DFT results

We ran PBEsol on ordered In2S2.5Se0.5 (C2, monoclinic) and found that its mean electron mass is 0.07 electron masses.
We ran PBEsol on Zn2CdMg3O6 (Cm, monoclinic) (-3% uniaxial strain along [010]) (remark: doubtful: the differences between the cells may be largely numerical noise or rounding) and found that its mean electron mass is 0.25 electron masses.
We ran PBEsol on ZrCdMgGeO6 (R3, rhombohedral) and found that its mean electron mass is 0.36 electron masses.
We ran PBE on ordered AlP0.75As0.25 (R3m, rhombohedral) (+4.5% shear strain between [0001] and [11-20]) and found that its mean electron mass is 0.34 electron masses.